First-principles data

formula; space group; method; mean distance from Cd to its 12 nearest neighbours [Å]
Mg2CdIr9; Imm2, orthorhombic; r²SCAN; 2.774